First-principles data

- Cl3V [P-31m]: SevenNet-l3i5 (machine-learned potential) (remark: doubtful: it includes the strain energy of another functional's geometry) energy of formation -1.28 eV/atom; vs experiment: Cl3V (R-3): formation enthalpy -1.4527 eV/atom (298 K)